Simulation summary

With r²SCAN + Boltzmann transport with a constant mean free path, we obtain for NiPdGe (P4/nmm, No. 129) (cell and coordinates from the r²SCAN meta-GGA) (remark: not checked against measurements) a Δρ_⊥/ρ_0 (orbital, averaged over three axes, Bλ = 100 T·nm) of 1.4 %, a Δρ_⊥/ρ_0 (orbital, averaged over three axes, Bλ = 1000 T·nm) of 51 %, an orbital Δρ/ρ (B ∥ I, three-axis average, Bℓ = 100 T nm) of 0.97 % and an orbital Δρ/ρ (B ∥ I, three-axis average, Bℓ = 1000 T nm) of 31 %.

Calculations on the gas-phase dissociation AlCl2(NMe2) → AlCl2 + NMe2 with PBE0-D3(BJ)//ωB97X-D3(BJ) (remark: not checked against measurements) yield a bond strength (BDE, 0 K) of 3.77 eV.

Calculations on the surface reaction SiH2N(CH3)2_ads → N(CH3)2_ads + SiH2_ads at the Co/Si-terminated (100) surface of CoSi with harmonic transition-state theory on optB88-vdW//rev-vdW-DF2 (remark: the same calculation in rev-vdW-DF2 missed its lab check on barriers; further bonds break past the saddle) yield a log10 of the forward rate coefficient in s⁻¹ at 200 °C of 1.3, a log10 of the forward rate coefficient in s⁻¹ at 300 °C of 3.7, a log10 of the forward rate coefficient in s⁻¹ at 400 °C of 5.3 and a log10 of the site-normalized backward rate constant in s⁻¹ at unit coverages, 300 °C of 5.3.

Calculations on wurtzite ZnO with Ca on 50% of the cation sites (stress-free, one quasi-random Zn24Ca24O48 cell) with LDA (remark: the same calculation in HSE06 missed its lab check) yield a computed bandgap (counting any defect levels) of 2.02 eV.

With BEEF-vdW on rescaled rev-vdW-DF2 geometries, we obtain for inward diffusion of O at the Pd(100) surface (1.6 O atoms/nm², from its most stable site on the surface to that up to 2.15 Å deep) an overall electronic energy barrier (w/o ZPVE) of 1.11 eV.

With transition-state theory on r²SCAN+rVV10, we obtain for the reaction [C6H4N3]* + MoCl5 → Cl* + [C6H4N3]MoCl4 at a full inhibitor layer of benzotriazole (bound by benzotriazole + NH2* → C6H4N3* + NH3; 3.4 per nm²), less one molecule per cell, on a-Si3N4 with 4.3 NH2/nm² and 4.3 NH/nm² (surface cell area 1.16 nm², p = 10 Pa) (remark: not checked against measurements; its edge-sharing tetrahedra may be unusually reactive; one patch of a glass that a learned potential made; the slab has a lower form; with estimated vibrations) a base-10 logarithm of the Arrhenius A factor for reaction from the adsorbed precursor state in s⁻¹ at 400 °C of 13.2 and a log10[k(400 °C)/s⁻¹] for the adsorbed precursor state reacting of 4.6.

With transition-state theory on optB88-vdW//r²SCAN+rVV10, we obtain for the reaction O-H* + Hf(MeCp)2Me(OMe) → O-Hf(MeCp)2Me* + MeOH (Hf(MeCp)2Me(OMe) = methoxo(methyl)bis(methylcyclopentadienyl)hafnium) at a full inhibitor layer of butanethiol (bound by BuSH + OH* → C4H9S* + H2O; 3.3 per nm²) on amorphous HfO2 with 6.7 OH per nm² (1.19 nm² cell, gas at 10 Pa) (remark: not checked against measurements; a surface atom is drawn up, over an unknown barrier; an unconfirmed saddle; one patch of a glass that a learned potential made; other bonds change too; the separated products may be too high; with estimated vibrations) a log10 of the net turnover frequency in s⁻¹ at 150 °C, neglecting competing reactions of -11.2, a log10 of the net turnover frequency in s⁻¹ at 250 °C, neglecting competing reactions of -9.8 and a log10 of the net turnover frequency in s⁻¹ at 350 °C, neglecting competing reactions of -9.0.

With r²SCAN, we obtain for O trapped at a vacancy of N in TiAlN2 (I41/amd) (O next to 3 Al and 3 Ti) an O Bader charge of -1.62 e and an O Bader volume of 11.3 Å^3.